Calculated properties

reaction 3 MoO2Br2(g) + 8 CH3OH(g) → Mo(s) + 2 MoOBr3(g) + 8 HCHO(g) + 4 H2(g) + 4 H2O(g)
functional: r²SCAN+rVV10//rev-vdW-DF2
remark: this method missed its lab check, putting depositions too far uphill
electronic energy of reaction: 10.51 eV
reaction free energy at 200 °C with each gas at 1 bar: 4.49 eV
reaction free energy at 300 °C with each gas at 1 bar: 3.54 eV
reaction free energy at 400 °C with each gas at 1 bar: 2.57 eV

reaction Al(CH3)3(g) + 1/4 [CuCl]4(g) → Cu(s) + Al(CH3)2Cl(g) + CH3(g)
functional: r²SCAN+rVV10//rev-vdW-DF2
remark: this method missed its lab check, putting depositions too far uphill
electronic energy of reaction: 0.16 eV
reaction free energy at 200 °C with each gas at 1 bar: -0.37 eV
reaction free energy at 300 °C with each gas at 1 bar: -0.46 eV
reaction free energy at 400 °C with each gas at 1 bar: -0.56 eV

reaction 2 WOCl4(g) + B2H6(g) → W(s) + WO2Cl2(g) + 2 BCl3(g) + 3 H2(g)
functional: RPBE//rev-vdW-DF2
remark: this method missed its lab check, putting depositions too far uphill
electronic energy of reaction: -0.88 eV
reaction free energy at 200 °C with each gas at 1 bar: -3.03 eV
reaction free energy at 300 °C with each gas at 1 bar: -3.40 eV
reaction free energy at 400 °C with each gas at 1 bar: -3.76 eV

the reaction Ru(CH2CHCHCH2)(CO)3(g) + 4 HCHO(g) → Ru(s) + 2 C2H2(g) + 7 CO(g) + 5 H2(g)
functional: RPBE//rev-vdW-DF2
remark: this method missed its lab check, putting depositions too far uphill
electronic energy of reaction: 7.84 eV
reaction free energy at 200 °C with each gas at 1 bar: 0.75 eV
reaction free energy at 300 °C with each gas at 1 bar: -0.48 eV
reaction free energy at 400 °C with each gas at 1 bar: -1.71 eV